r²SCAN+rVV10 predicts that the band of the O-H stretch of hydrogen-bonded OH bonded to Si (the higher in wavenumber of 2 such; one mode per cell) at the reacting site before the step O-Hf(C5H5)(NMe2)2* → O-HfH(C5H5)(NMe2)* + MeN=CH2 (earlier: HfCp(NMe2)3 binds at O-H and loses NMe2 as HNMe2) on Q³ α-cristobalite SiO2(101) surface (4.9 SiOH nm⁻²) (1.6 nm² surface cell) (remark: not checked against measurements) has an absolute IR intensity A per cell (E-field perpendicular to the surface) of 17 km/mol.
PBE0-D3(BJ) gives the gas-phase reaction BCl3(CO) → BCl3 + CO a d_reactant(B-C), leaving ligand of 1.633 angstrom, a total Mayer-Wiberg bond order to the leaving ligand of 0.81, a relaxed force constant of the breaking bond of 156 N/m, a QTAIM charge of the leaving ligand in the reactant of -0.06 e and a non-ZPE-corrected dissociation energy to fragments in their unrelaxed geometries of 81 kJ mol⁻¹.
transition-state theory on PBE0-D3(BJ)//ωB97M-V predicts that the gas-phase reaction BiH2(vinyl) → BiH3 + C2H2 (remark: not checked against measurements; a lower saddle may have been missed) has a log10 k_uni (s⁻¹) in the high-pressure limit at 200 °C of -16.8, a log10 k_uni (s⁻¹) in the high-pressure limit at 300 °C of -11.4 and a log10 k_uni (s⁻¹) in the high-pressure limit at 400 °C of -7.6.
ωB97M-V//PBE0-D3(BJ) predicts that the gas-phase reaction InEt → In + Et (remark: not checked against measurements; spin-orbit coupling is treated only roughly) has a BDE at 298 K of 188.6 kJ mol⁻¹, a reaction Gibbs energy, ΔrG, at T = 298 K and p = 1 bar of 152 kJ mol⁻¹, a reaction Gibbs energy, ΔrG, at T = 500 K and p = 1 bar of 127 kJ mol⁻¹ and a reaction Gibbs energy, ΔrG, at T = 700 K and p = 1 bar of 102 kJ mol⁻¹.
transition-state theory on rev-vdW-DF2//r²SCAN+rVV10 (no better than guessing on published processes) gives the initial uptake of bis(ethylcyclopentadienyl)ruthenium after the inhibitor bis(dimethylamino)dimethylsilane (100 Pa; a layer with a one-molecule gap in each cell wherever it stays) on clean Ru(0001) vs. β-Si3N4(0001) (6.0 OH/nm², 6.0 NH/nm²) (precursor supplied at 10 Pa) (remark: this method missed its lab check on sticking probabilities; first steps on ideal surfaces, not a film's selectivity; the slab has a lower form; this approach missed its lab check on selectivity; uptake on Ru(0001) may be too high; uptake on hydroxylated Si3N4 is rough) a decades of uptake selectivity, Ru(0001) over hydroxylated Si3N4, at 150 °C of 22.0, a decades of uptake selectivity, Ru(0001) over hydroxylated Si3N4, at 250 °C of 17.4 and a decades of uptake selectivity, Ru(0001) over hydroxylated Si3N4, at 350 °C of 13.9.
B2GP-PLYP-D3(BJ)//ωB97X-D3(BJ) predicts that the gas-phase dissociative ionization e⁻ + IrCp(C2H4)(CO) → IrCp(C2H4) + CO⁺ + 2 e⁻ (remark: not checked against measurements) has a 0 K thermochemical limit for the reaction of 16.87 eV.
ωB97M-V//ωB97X-D3(BJ) predicts that gaseous Zn(SiMe3)2 (name: bis(trimethylsilyl)zinc) (remark: not checked against measurements) has a vertical ionisation energy (VIE) of 7.46 eV, an adiabatic ionisation potential (AIP) of 6.89 eV, an AEA of 0.09 eV and an anion vertical detachment energy of 0.66 eV.
HSE06 (relaxed in HSE06) gives interstitial H in amorphous Ga-Zn oxide (Ga:Zn = 1:2) (mean over samples) (remark: a learned potential made the glass; not checked against measurements; the RPA puts such levels lower in energy) a level depth EC − ε(+1/-1) with each charge at its own most stable site (charge -1 limited to the hydride form) of -0.40 eV and an Ec − E(+1/-1), lowest-energy site for each charge state of -0.36 eV.